Calculated properties

- TiTaNbAl$_9$ in Fmm2: r2SCAN meta-GGA volume 15.7 Å³ per atom